1. GaAlN₂ (gallium aluminum nitride) (Pmn2₁), (100) facet, 4.8 Å slab: PBE E_surf 2.00 J m-2
2. α-quartz SiO₂ (P3₂21), (0001) facet, 5.5 Å slab: rSCAN (remark: doubtful: it includes the strain energy of another functional's geometry) E_surf 2.55 J m-2; vs observed: SiO2 (quartz, P3121): mean surface energy 0.78 J/m² (powder)
3. MoP (molybdenum phosphide) (P-6m2), (11-20) facet, 9.7 Å slab: PBEsol (remark: doubtful: it includes the strain energy of another functional's geometry) E_surf 2.72 J m-2
4. Ta₂Nb₂C₃ (tantalum niobium carbide) (R3m), (11-20) facet, 6.2 Å slab: r2SCAN (remark: doubtful: it includes the strain energy of another functional's geometry) E_surf 3.46 J m-2